{"compound": "hydroxyl-terminated anatase-phase TiO2(001) carrying 4.7 singly coordinated OH groups per nm², after 3.1 OH groups per nm² were each replaced by one Cl", "system": "surface area of 1.28 nm² per cell", "method": "r2SCAN+rVV10", "remark": "from a provisional projection", "average Ti-O back-bond ICOHP before surface modification (bonds that stay intact, surface Ti that receives 1 added Cl) [eV]": -4.64, "post-modification mean ICOHP of surviving back bonds to O at surface Ti bonded to 1 added Cl [eV]": -4.75}
{"compound": "fluorine-modified amorphous InGaZnO4 (bare starting surface, 0.9 substitutions/nm², each replacing one O with 2 F)", "system": "surface area of 1.16 nm² per cell", "method": "r2SCAN+rVV10", "remark": "from a provisional projection; one patch of a glass that a learned potential made", "average Zn-O back-bond ICOHP before surface modification (bonds that stay intact, surface Zn that receives 1 added F) [eV]": -2.29, "post-modification mean ICOHP of surviving back bonds to O at surface Zn bonded to 1 added F [eV]": -2.06}
{"compound": "hydroxylated monoclinic HfO2(001) surface bearing 7.6 bridging OH/nm², after 0.9 OH/nm² were substituted by F", "system": "surface area of 1.05 nm² per cell", "method": "r2SCAN+rVV10", "remark": "from a provisional projection", "average Hf-O back-bond ICOHP before surface modification (bonds that stay intact, surface Hf that receives 1 added F) [eV]": -4.76, "post-modification mean ICOHP of surviving back bonds to O at surface Hf bonded to 1 added F [eV]": -4.83}
{"compound": "free-OH-terminated a-SiO2 with 0.7 HCl/nm² adsorbed (rearranged structure)", "system": "surface area of 1.45 nm² per cell", "method": "r2SCAN+rVV10", "remark": "a rebuilt layer, which a real surface needn't reach; from a provisional projection; one patch of a glass that a learned potential made", "average Si-O back-bond ICOHP before surface modification (bonds that stay intact, surface Si that receives 1 added Cl) [eV]": -8.84, "post-modification mean ICOHP of surviving back bonds to O at surface Si bonded to 1 added Cl [eV]": -8.60}